Computed values

We ran DFT (PBEsol) on a substitutional arsenic impurity at the vanadium site in L12 VPt3 (12.5% As substitution) and found that its average DOS within approximately ±0.4 eV of the Fermi level is 1.039 states/eV per atom, its spin polarization near the Fermi level is 50.74 %, its net spin magnetization integrated over the cell is 8.546 Bohr magnetons and its largest atomic spin magnetic moment is 1.347 Bohr magnetons.

When a substitutional selenium impurity at the sulfur site in triclinic RhSnS (space group P-1, triclinic) (1/12 substitution) is calculated with hybrid DFT (HSE06) (remark: doubtful: it includes the strain energy of another functional's geometry), the ΔE_sub is 0.11 eV.

We ran r2SCAN+D3(BJ)-ATM on rhombohedral CaLa2ZrO6(10-10) surface (space group R-3, rhombohedral) (6.9-Å-thick slab) and found that its electron affinity (EA) is 1.76 eV.

When the (110) surface of TiNi2Al (space group Fm-3m) (4.1 Å film) is calculated with SevenNet-l3i5 (machine-learned potential), the surface energy per unit area is 1.44 J m⁻².

When Bi substituting for Hf in HfAt4 (space group P-1) (1 in 6) is calculated with r2SCAN+D3(BJ)-ATM, the calculated largest gap near E_F is 1.867 eV and the calculated highest occupied to lowest unoccupied eigenvalue gap is 0.000 eV.

We ran DFT-LDA on Mg2ZnTe3 (space group Cc) and found that its calculated band-gap energy is 1.67 eV.

We ran vdW-DF2 on monoclinic ScNbO4 (space group C2/c, monoclinic) (remark: doubtful) and found that its hole effective mass (harmonic mean over directions) is 2.432 m_e.

When orthorhombic Y3Au3Ag3In2Ga (space group Imm2, orthorhombic) is calculated with DFT (r2SCAN), the bulk modulus is 94 GPa.

We ran rVV10 on monoclinic As4SeS3Br4 (space group Cm, monoclinic) and found that its mean atomic volume is 26.3 Å³ per atom.

When a neutral zirconium-on-germanium antisite in orthorhombic ZrGe2Si3N8 (space group Imm2, orthorhombic) (28 atoms/cell) is calculated with hybrid DFT (HSE06), the calculated largest gap near E_F is 3.150 eV and the calculated highest occupied to lowest unoccupied eigenvalue gap is 3.150 eV.

We ran r2SCAN+rVV10 on the (010) surface of Ca2CrNbO6 (space group P21/c) (5.5 Å film) (remark: not the ground state) and found that its largest atomic spin magnetic moment is 2.327 Bohr magnetons.

We ran AM05 on a neutral arsenic monovacancy (site 4 of 4) in trigonal In5AlP2As4 (space group P3m1, trigonal) (48-atom cell, chemical potentials of the pure elements) (remark: doubtful: it includes the strain energy of another functional's geometry) and found that its formation energy E_f is 2.52 eV.